Q: What does DFT (PBEsol) give for a Cu substitutional on Mn (Cu_{Mn}) in Rb2MnF4 (Fmmm) (1 out of 4)?
A: The lattice constant a is 5.969 Å, the lattice constant b is 5.967 Å, the lattice constant c is 13.54 Å, the mean distance from the doped site to its 6 nearest neighbours is 2.136 Å and the change in volume per atom is -1.052 %.

Task: estimate the PBE+D3(BJ) result for NbWMo2S8 (P3m1).
Answer: lattice constant a 3.186 Å and lattice constant c 24.02 Å

Q: What does DFT (PBE) give for an Al substitutional on Ge (Al_{Ge}) (next to 4 Ge) in ordered Ge0.75Si0.25 (R3m) (1 out of 48)?
A: The lattice constant a is 4.013 Å, the lattice constant c is 19.68 Å, the mean distance from the doped site to its 4 nearest neighbours is 2.466 Å and the change in volume per atom is 0.089 %.

Q: What does DFT (PBEsol) give for LiAg2Br3 (P2/m)?
A: The lattice constant a is 5.628 Å, the lattice constant b is 5.629 Å and the lattice constant c is 8.897 Å.

Task: estimate the rev-vdW-DF2 result for a Cr substitutional on Mo (Cr_{Mo}) in MoSeTe (P63mc) (12.5% Cr substitution) (remark: doubtful).
Answer: lattice constant a 3.411 Å, lattice constant c 13.46 Å, mean distance from the doped site to its 6 nearest neighbours 2.565 Å and change in volume per atom -0.791 %

In experiments on VO2 (P42/mnm), a = 4.556, c = 2.86 Å (cell with a = b) and the density is 4.67 g/cm³ (rutile).
Task: estimate the DFT (PBE) result for rutile VO2 (P42/mnm).
Answer: lattice constant a 4.580 Å, lattice constant c 2.839 Å, density 4.626 g/cm³, mean distance to the nearest neighbour 1.921 Å and shortest distance between two atoms 1.921 Å

Task: estimate the DFT (PBE) result for W substituting for Hf in HfZrTiN3 (P3m1) (1 in 4).
Answer: lattice constant a 3.153 Å, lattice constant c 7.692 Å, mean distance from the doped site to its 6 nearest neighbours 2.241 Å and change in volume per atom -1.210 %

Task: estimate the PBE+D3(BJ) result for Cl substituting for Se (site 1 of 6) in Mo2Se3Te (P3m1) (16.7% Cl).
Answer: lattice constant a 3.313 Å, lattice constant c 26.07 Å, mean distance from the doped site to its 3 nearest neighbours 2.573 Å and change in volume per atom -0.546 %

Task: estimate the DFT (PBE) result for SnSi3CGe3 (P1).
Answer: lattice constant a 3.878 Å, lattice constant b 6.630 Å and lattice constant c 6.705 Å

Q: What does r2SCAN meta-GGA give for Sn substituting for Ga in Ga2AlN3 (Imm2) (25% Sn)?
A: The lattice constant a is 3.200 Å, the lattice constant b is 9.740 Å, the lattice constant c is 4.551 Å, the mean distance from the doped site to its 4 nearest neighbours is 2.134 Å and the change in volume per atom is 6.961 %.

Q: What does DFT (PBEsol) give for a Ni substitutional on Pt (Ni_{Pt}) in half-Heusler LuPtBi (12.5% Ni substitution)?
A: The lattice constant a is 6.551 Å, the mean distance from the doped site to its 8 nearest neighbours is 2.785 Å and the change in volume per atom is -1.365 %.

Q: What does DFT (PBE) give for PbRu3O8 (Cmmm)?
A: The lattice constant a is 6.570 Å, the lattice constant b is 6.687 Å and the lattice constant c is 6.407 Å.

When Nb (Im-3m) is measured, a = 3.3 Å (bcc, 273 K) and the density is 8.57 g/cm³ (cubic, 298 K).
Task: estimate the DFT (PBE) result for Nb (Im-3m).
Answer: lattice constant a 3.307 Å, density 8.534 g/cm³, mean distance to the nearest neighbour 2.864 Å and shortest distance between two atoms 2.864 Å

Q: What does PBE+D3(BJ) give for TiSn2Se6 (P-3m1)?
A: The lattice constant a is 3.742 Å and the lattice constant c is 17.80 Å.

Q: What does r²SCAN+D3(BJ) give for a N substitutional on S (N_{S}) in 1T-HfS2 (P-3m1) (1 out of 18)?
A: The lattice constant a is 3.616 Å, the lattice constant c is 5.763 Å, the mean distance from the doped site to its 3 nearest neighbours is 2.041 Å and the change in volume per atom is -2.720 %.

Q: What does rVV10 give for CrNbS4 (P-6m2) (remark: doubtful)?
A: The lattice constant a is 3.241 Å and the lattice constant c is 12.14 Å.